tetragonal Pd2Ti3Hf (P4mm, no. 99), (110) surface plane, 6.6 Å thin film by SevenNet-l3i5 (machine-learned potential) → surface energy 1.3 J/m^2
orthorhombic InNbTi2 (Cmcm, no. 63), (001) surface plane, 4.7 Å thin film by r²SCAN (remark: doubtful: the cells may differ in a second way, such as a distortion that only some of them made, so their differences needn't come from the stated change) → surface energy 1.8 J/m^2
tetragonal GaCoZr4 (P4/mcc, no. 124), (110) surface plane, 9.2 Å thin film by HSE12s (remark: doubtful: it includes the strain energy of another functional's geometry) → surface energy 1.7 J/m^2
tetragonal BiMgRb (P4/nmm, no. 129), (100) surface plane, 9.9 Å thin film by HSE → surface energy 0.4 J/m^2
rhombohedral W6Ta (R-3, no. 148), (10-10) surface plane, 10.3 Å thin film by BEEF-vdW (remark: doubtful: it includes the strain energy of another functional's geometry) → surface energy 3.6 J/m^2
A15 Fe, (001) surface plane, 5.0 Å thin film by r2SCAN+rVV10 (remark: doubtful: it includes the strain energy of another functional's geometry) → surface energy 2.7 J/m^2 [experimental value: Fe (phase not stated): mean surface energy = 2 J/m² (solid, at elevated temperature)]
trigonal Ga2In2N3As (P3m1, no. 156), (11-20) surface plane, 3.5 Å thin film by r²SCAN → surface energy 0.7 J/m^2
BaNiGe2 (R-3m), (11-20) surface, 8.1 Å film by GGA-PBEsol → surface energy 0.8 J/m^2